Simulation summary

Crystal & Symmetry & Theory & Result \\
\hline
TiErGe & P4/nmm & r2SCAN meta-GGA & site moments without 4f moments (Er) -0.14 μB; site moments without 4f moments (Ti) 0.72 μB \\
CrTmCl$_{6}$ & C2 & r²SCAN+U+rVV10 & site moments without 4f moments (Cr) 2.74 μB \\
ScPrSi & I4/mmm & r2SCAN meta-GGA & site moments without 4f moments (Pr) 0.25 μB; site moments without 4f moments (Sc) 0.23 μB; site moments without 4f moments (Si) -0.05 μB \\
Re$_{2}$Ho$_{5}$O$_{12}$ & C2/m & r2SCAN meta-GGA & site moments without 4f moments (Re) 0.23 μB \\
TbNiSO$_{7}$H$_{3}$ & P2$_{1}$2$_{1}$2$_{1}$ & r²SCAN+U & site moments without 4f moments (Ni) 1.71 μB \\